First-principles data

Si₄TaTi [F222], neutral point defect Va_Ti, 36-atom supercell | vdW-DF2 | density of states within about 0.4 eV of the Fermi energy: 0.312 states/eV per atom
CN₂Nb₂V [P3m1], point defect F_C (6-fold site), 1/8 substitution | hybrid DFT (HSE06) | density of states within about 0.4 eV of the Fermi energy: 0.267 states/eV per atom